crystal; symmetry; system; functional; remark; total magnetic moment per atom [Bohr magnetons per atom]
VCrSe₂; P3̄m1, #164; -; DFT-PBEsol; not the ground state; 1.24
Co (cobalt metal); Fd3̄m, #227; (111)-oriented surface, 13.2-Å-thick slab; DFT-PBEsol; -; 1.70
CrFeAs (100); P4/nmm, #129; 8.9-Å-thick slab; DFT-PBEsol; doubtful; 0.72
CoSi (cobalt monosilicide); -; slab model of the (110) surface, thickness ≈ 10 Å, Ni substituted for the outermost Co; DFT (LDA); -; 0.04